## bare copper(111), (cyclopentadienyl)tris(dimethylamido)hafnium adsorbed on a full inhibitor layer of acetic acid (bound by AcOH → C2H3O2* + ½ H2; 6.7 per nm²), 1.48 nm² surface unit cell
r2SCAN+rVV10 results
remark: not checked against measurements
molecular adsorption energy, E(surface + molecule) − E(surface) − E(molecule): -0.56 eV

## gaseous CoBr3
PBE0-D3(BJ) results
energy of the broken-symmetry triplet relative to the quintet: 47.6 kJ/mol

## gaseous Sn(NEtMe)4, name: tetrakis(ethylmethylamido)tin
ωB97M-V without VV10//ωB97X-D3(BJ) results
μ: 0.53 D

## amorphous phase of Al2O3, reaction Al-O + CH3OH → Al-OCH3 + H-O of one molecule with one Al-O bond, for one representative 1.77 Å Al–O bond, attacked Al coordinated by 5 O, leaving O by 3 Al, at 127° and 130° to the breaking bond
r2SCAN+rVV10 results
remark: a learned potential made the glass; other bonds change too; the molecule splits at another bond first
ZPE(products) − ZPE(free reactant molecule) − ZPE(empty glass): 0.16 eV

## amorphous SiO2 with one OH group to six Si (modelled as Si36O75H6), reaction Si-O + NH3 → Si-NH2 + H-O of one molecule with one Si-O bond, at one 1.63 Å bond picked for a low transition state, with the attacked Si bonded to 4 O, and the leaving O to 2 Si at an angle of 138° to the bond
r2SCAN on r2SCAN+rVV10 geometries results
remark: not checked against measurements; the glass is a bond-switching model
pre-reaction complex (PRC) formation energy from the free gas molecule and the empty glass host: -0.33 eV

## bare Si(100), with buckled dimers (p(2×2)), C atom (in CH3; bonded to 3 H, and to Si of the surface; one of 2 alike) of reacted InMe3 (split into CH3In (on Si) and 2 × CH3 (on Si)), coverage 0.85 per nm²
HSE06 ΔSCF on r2SCAN+rVV10 geometries results
remark: not checked against measurements; other products may be lower
C 1s core-electron binding energy shift (ΔCEBE) from C attached to 3 H and one In in gaseous Me3In: -0.39 eV

## cubic AlP, Cl substituting for P
r2SCAN with HSE06 band edges results
zero-phonon line for hole capture in charge state +1: 1.81 eV
reorganisation energy λ for hole capture by a centre of charge +1: 0.07 eV
emission bandwidth at 300 K for hole capture by a center of charge +1: 0.14 eV

## CoCl2(10-14), reaction Co* + Cl* + HI(g) → CoI* + HCl(g) at a top Co atom (originally bonded to 5 Cl), 1.49 nm² cell
rev-vdW-DF2//r2SCAN+rVV10 results
remark: not checked against measurements
reaction energy of ligand uptake: -0.22 eV

## NbSe3 (P2_1/m), r2SCAN-relaxed structure, b < a < c
LAK + Boltzmann transport with a constant relaxation time results
remark: the same calculation in r2SCAN missed its lab check on Hall coefficients for a constant mean free path; without dispersion, so weakly bound layers or chains may lie too far apart; so anisotropic that a polycrystal's value can lie far from the mean; numerically unsure, as it hardly conducts in one direction
low-field ordinary Hall constant at 295 K, averaged over field directions (positive if hole-like): -34.8 ×10⁻¹⁰ m³/C

## single Ru atom inserted into an amorphous SiCN:H network with 39 at.% H, E_F = (E_VBM + E_CBM)/2
HSE06 on r2SCAN geometries results
remark: not checked against measurements; the glass is a bond-switching model
stable charge state q: 0.00 e

## amorphous In-Ga-Zn oxide (In:Ga:Zn = 1:2:1), O atom (bonded to 2 Ga and 1 Zn at 1.91 to 1.98 Å), defect-free, quenched sample 1
HSE06 on r2SCAN geometries results
remark: such values missed their lab check; a learned potential made the glass
C_Q (e²qQ/h) of ¹⁷O: 3.64 MHz

## reaction Mo(N(CH3)2)2* + H* → Mo(N(CH3)2)* + HN(CH3)2* on Mo(321)
optB88-vdW//rev-vdW-DF2 results
remark: this method puts whole depositions too far uphill
surface reaction energy ΔE, each adsorbate in its own cell: 0.78 eV